Compound  Symmetry  System  Method  Remark  Result
tetragonal BaTiO3  P4mm  interstitial P  DD-RSH-CAM  the perfect host is probably unstable at 0 K; a lower state may be missing; this method missed its lab check  (3+/-) defect level below the bottom of the conduction band 0.35 eV
isolated Co_ad on Au(111) (biaxial tension, ε = 3%)  -  -  RPBE  the same calculation in r2SCAN+rVV10 missed its lab check on metal adatoms  Eb of the adatom relative to the free atom (negative = bound) -2.509 eV
cristobalite-like germanium diselenide  I-42d  Cu-on-Ge substitution  DD-RSH-CAM  this method missed its lab check  lower limit of the stable charge states -2 e
Ta4N5  I4/m  H trapped at a vacancy of Ta  PBEsol on rescaled r2SCAN geometries  not checked against measurements  log10 of the vacancy-to-host-atom ratio at which half of the hydrogen is trapped at 100 °C -16.2; log10 of the vacancy-to-host-atom ratio at which half of the hydrogen is trapped at 400 °C -9.2; log10 of the vacancy-to-host-atom ratio at which half of the hydrogen is trapped at 800 °C -6.0
dissociation of adsorbed SiF3N(CH3)2 into adsorbed SiF2N(CH3)2 and F on Si/Ti-terminated C54 TiSi2(131) (a < b < c setting)  -  -  r2SCAN+rVV10//rev-vdW-DF2  the same calculation in rev-vdW-DF2 missed its lab check; DFT didn't follow the whole path  energy barrier for the surface reaction from the adsorbed initial state 0.25 eV; ETS relative to the gas-phase reactant -0.97 eV
the reaction RuH(PF3)2* → RuH(PF3)* + PF3* on Al/Ru-terminated RuAl(110)  -  -  rev-vdW-DF2  this method puts whole depositions too far uphill; a ligand is bound by another atom than usual  surface reaction energy ΔE, each adsorbate in its own cell -0.79 eV
InGaZnO4 quenched into the amorphous state at 270 K ps⁻¹  -  Ga atom (bonded to 5 O; to 4 O without the defect; 3.98 Å from the defect) at an O vacancy with one H 3.5 Å away (charge -1; as H on metal; the missing O was bonded to 1 In and 3 Zn; the metals nearest to the vacant site are In at 1.6 Å, In at 1.8 Å, Zn at 2.0 Å, Zn at 3.6 Å and In at 3.9 Å)  HSE06 on r2SCAN geometries  such values missed their lab check; a learned potential made the glass; metals trap two of the electrons, and in HSE06 such forms are almost never as stable as charge +1; includes a lasting rearrangement of the glass; the sign means little, as η is near 1  ⁷¹Ga C_Q 20.3 MHz
the gas-phase protolysis ScBr2I + HI → ScBrI2 + HBr  -  -  ωB97X-D3(BJ)  -  reaction entropy ΔSr (298 K, 1 bar) -1.3 J/(mol K); ZPE correction to ΔH_rxn 1.4 kJ mol⁻¹